We ran r²SCAN on orthorhombic HfZr5In2 in Pbam, no. 55 and found that its unscreened plasma energy of free electrons is 3.50 eV, its lowest plasmon is 15.92 eV, its plasmonic quality −ε1/ε2 at 633 nm is 0.14, its sunlight absorbed by an opaque piece is 38 %, its daylight through a 10 nm film is 22 % and its width of hyperbolic range is 0.00 eV.